[r²SCAN] Cu₅Ca [P6/mmm, #191], +0.5% (0001) biaxial strain: out-of-plane strain ε_⊥ for the (0001) orientation = -0.504 %
[GGA-PBE] GeSi₄C₅ [R3m, #160]: calculated band-gap energy = 1.6 eV
[r²SCAN] Al₂Sc₃N₅ [I4/mmm, #139]: calculated band-gap energy = 0.7 eV
[r2SCAN+rVV10] Ge3C2 [R3m]: N(E) within ~0.2 eV of E_F = 0.168 states/eV per atom
[PET-OMat-S+D3(BJ) (machine-learned potential)] Sn₃Ge₃N₈ [Pm, #6], -3% (001) biaxial strain: elastic strain energy = 17.09 meV per atom, avg. in-plane stress (+ = tension) = -6.743 GPa
[r²SCAN] B11 TiAg [P4/nmm], +0.8% biaxial strain in the (110) plane: N(E) within ~0.2 eV of E_F = 0.411 states/eV per atom, mean Fermi velocity ⟨v_F⟩ = 4.223 10⁵ m/s, elastic strain energy = 0.655 meV per atom, avg. in-plane stress (+ = tension) = 0.803 GPa
[r²SCAN] lead(II) oxide, two-dimensional structure: E_vac − E_CBM = 1.8 eV
[r2SCAN+rVV10] NaSb [P21/c]: calculated lowest direct bandgap = 0.893 eV [expt.: band gap 0.82 eV]
[PBE+U] WCoMn₂O₆ [R3, #146]: cell volume per atom = 12 A^3/atom
[optB88-vdW] NiAs-type chromium monotelluride, [112̄0] axis strained uniaxially by +1%: magnetization M = 2.0 μB/atom [expt.: unstrained CrTe (P63/mmc): saturation moment per atom 1.25 μB]
[r²SCAN] Al₄Sr [I4/mmm, #139], +1.6% (100) biaxial strain (remark: without LO-TO splitting): highest optical phonon frequency at Γ = 350 cm^-1
[GGA-PBEsol] tantalum phosphide [P6̄m2, #187]: cell volume per atom = 16 A^3/atom
[WC] La₂GeSiO₇ [Cm, #8]: average electron effective mass = 0.55 m_0
[GGA-PBE] body-centered tetragonal zinc oxide, [001] axis strained uniaxially by +1%: frequency of the lowest Γ-point optical mode (negative values denote imaginary frequencies) = 53.79 cm^-1
[PBE+U] manganese selenate [Pnma, #62]: magnetization M = 0.0 μB/atom
[PET-OMAD-S (machine-learned potential)] HgPbSSe [Pmm2, #25] (remark: without LO-TO splitting): highest optical phonon frequency at Γ = 235 cm^-1